Calculated properties

Crystal, Space group, Functional, Result
TiNiGa, P63/mmc, r²SCAN, largest magnetic moment from the spin density integrated over an atomic sphere 0.37 μ_B
rhombohedral Li4 Sm1 Te8 Y3, No. 166, r²SCAN+rVV10, CBM effective mass 0.42 mₑ
cubic Fe1 Ir1 Nb1 Zn1, No. 216, r²SCAN, average Bader charge of Nb 1.23 e; average Bader charge of Fe 0.07 e; average Bader charge of Ir -1.52 e; average Bader charge of Zn 0.22 e
La2NiNpS5, Cmc21, r²SCAN, La 5d PDOS at EF (states/eV/La atom) 0.13; La 4f PDOS at EF (states/eV/La atom) 0.051; Ni 3d PDOS at EF (states/eV/Ni atom) 1.30; Np 6d PDOS at EF (states/eV/Np atom) 0.37; Np 5f PDOS at EF (states/eV/Np atom) 0.78; S 3p PDOS at EF (states/eV/S atom) 0.12
Ca3La2Ru2, C2/m, r²SCAN, resistivity–mean free path product along the worst axis 45.1 ×10⁻¹⁶ Ω m²
monoclinic O7 P2 Ti1, No. 15, r²SCAN shifted to the HSE06 gap, index of refraction at 589 nm along a principal axis tilted 12° from a 1.87; refractive index along the b axis at 589 nm 1.90; refractive index at 589 nm at 25° to the c axis 1.94
tetragonal Au1 Co1 Pd2, No. 123, r²SCAN, Co 3d orbital occupancy per atom 7.6; barycentre of the filled part of the Co 3d band referenced to the Fermi energy -2.67 eV; Pd 4d orbital occupancy per atom 9.4; barycentre of the filled part of the Pd 4d band referenced to the Fermi energy -2.80 eV; Au 5d orbital occupancy per atom 9.7; barycentre of the filled part of the Au 5d band referenced to the Fermi energy -4.31 eV
monoclinic Al2 Ge1 O6 Sr1, No. 15, r²SCAN, ratio of bulk to shear moduli (K/G) 1.94; longitudinal speed of sound 5.13 km/s; shear wave velocity 2.84 km/s; Debye-averaged speed of sound 3.16 km/s; T_Debye 392 K; minimum lattice thermal conductivity 1.0 W m⁻¹ K⁻¹
orthorhombic Br1 Cs4 I3, No. 65, r²SCAN+rVV10, calculated lowest direct bandgap 4.41 eV; calculated E_gap with SO coupling 4.13 eV
tetragonal In1 Ni1 Sc2, No. 123, r²SCAN, formation energy from the elements -0.5 eV per atom
orthorhombic Ga1 Mg5 Sc6, No. 65, r²SCAN, shear modulus G 32.0 GPa; Young's modulus (Y) 80.6 GPa; Poisson's ratio σ 0.26; ρ 2.86 g cm⁻³; incompressibility K 55.9 GPa; elastic anisotropy (universal index) 4.5
orthorhombic Br3 Li1 Tl2, No. 62, r²SCAN+rVV10, cell volume per atom 30 Å3/atom